Calculations on IrBaNaH6 (F-43m, no. 216) with r2SCAN meta-GGA yield an electron Frohlich coupling of 3.40, an electron polaron binding of 103 meV, an electron polaron mass of 1.3 m_e and a mean longitudinal polar phonon of 29 meV.